Within rev-vdW-DF2, SnGeS2 [#31] is found to have a harmonic average of the effective mass of holes over crystal directions of 0.319 m_0.
GaInS2 [#164] (+1.5% biaxial strain in the (0001) plane) was studied in r2SCAN+D3(BJ), where its calculated band gap equals 1.12 eV.
Within PBEsol+U, Li2MnO2 [P-3m1] (+1.5% uniaxial strain along [0001]) is found to have a maximum atom-resolved spin moment of 4.658 Bohr magnetons, a strain energy of 0.931 meV/atom and a uniaxial stress σ (positive in tension) of 2.064 GPa.
Ge3Si3N8 [#146] was studied in PET-OMat-S (machine-learned potential), where its VRH shear modulus G equals 121.9 GPa, its Hill Young's modulus EH equals 308.0 GPa, its elastic stiffness coefficient c11 equals 406.1 GPa, its elastic stiffness coefficient c12 equals 133.3 GPa, its elastic stiffness coefficient c13 equals 108.8 GPa and its elastic stiffness coefficient c33 equals 439.8 GPa.
Ga2SeS [#156] (-4.5% biaxial strain in the (0001) plane, other dimensions held) was studied in PBE+D3(BJ), where its me* equals 0.45 m_0.
rutile-type nickel fluoride was studied in PBE+U, where its maximum atom-resolved spin moment equals 1.839 Bohr magnetons. As measured, NiF2 (P42/mnm) has an ordered moment of 2 μB (tetragonal, for Ni, 23 K).
W2FeCuO8 [#15] was studied in PBE+U, where its E_form equals -1.87 eV atom⁻¹.
hcp tantalum [#194] was studied in DFT-r2SCAN (remark: without LO-TO splitting), where its highest Γ-point phonon frequency equals 192 cm^-1.
GeBiSbS4 [I-4m2] was studied in DFT-PBE, where its V/N equals 24.5 Å³/atom.
AuHf2 [#139] was studied in DFT-PBEsol, where its mean density of states in a window of roughly ±0.2 eV centred on EF equals 0.362 states/eV per atom and its ⟨vF⟩ equals 4.945 10⁵ m/s.
InTlSeTe [#46] (-1% biaxial strain in the (010) plane) was studied in DFT-PBEsol, where its unit cell dimension a equals 6.866 Å, its unit cell dimension b equals 8.286 Å, its c lattice constant equals 8.122 Å, its density equals 7.558 g/cm3, its mean nearest-neighbour (NN) spacing equals 2.871 Å and its min. Tl–1NN distance equals 3.433 Å.
Ni3Co3Fe2 [#99] (+1.5% biaxial strain in the (110) plane) was studied in DFT-PBEsol, where its V/N equals 10.8 Å³/atom.